B3LYP-D4/C-PCM with no outer waters gives [Ti(C9H6NO)(OH)3(H2O)](aq) (distorted octahedral, singlet, ligand bound by 1 phenolic O and 1 ring N; ligand, in any protonation state: 8-hydroxyquinolinate) a bond length from Ti to the ligand's phenolic O of 1.970 Å, a bond length from Ti to the ligand's ring N of 2.266 Å, a shortest bond length from Ti to hydroxide of 1.844 Å, a longest bond length from Ti to hydroxide of 1.862 Å and a bond length from Ti to water of 2.311 Å.